AM05 gives CaNiPd in Imma (remark: doubtful: it includes the strain energy of another functional's geometry) a formation energy from the elements of -0.40 eV atom⁻¹.

HSE06 gives TiTaInC (titanium tantalum indium carbide) in P-6m2, #187 a formation energy from the elements of -0.71 eV atom⁻¹.

MACE-MPA-0 (machine-learned potential) predicts that PbSi6C in P-42m (remark: doubtful: it relaxed to a cell whose proportions differ from the given one's by over 8%) has a formation energy from the elements of 0.33 eV atom⁻¹.

r2SCAN gives BaLa2O3 (barium lanthanum oxide) in P-3m1, #164 a formation energy from the elements of -2.97 eV atom⁻¹.

TM gives YTiN (yttrium titanium nitride) in P4/nmm, #129 a formation energy from the elements of -1.20 eV atom⁻¹.

PBEsol predicts that the Co-Ni-Al compound CoNi2Al3 in P4/mmm, #123 has a formation energy from the elements of -0.66 eV atom⁻¹.

LAK predicts that Hf2CN in P4/nmm, #129 has a formation energy from the elements of -1.52 eV atom⁻¹.

PBEsol predicts that the Mg-Ir-In compound MgIr2In in Fm-3m, #225 has a formation energy from the elements of -0.23 eV atom⁻¹.